DD-PBE0 on HSE06 geometries predicts that a Pt substitutional next to a S substitutional in silicon (charge 0, spin 1, about C3v symmetry, nucleus: Pt with 3 Si at 2.32 to 2.33 Å and 1 S at 2.42 Å, part of the defect and with the most spin) (remark: transition-metal guests' couplings missed their lab check; the ground state is unsure; sensitive to the k-mesh; much of the isotropic part may be the PAW potential's error; rough, as it's sensitive to the k-mesh; the orbital term is left out, and may be large) has an isotropic ¹⁹⁵Pt hyperfine coupling constant A_iso of -222 MHz.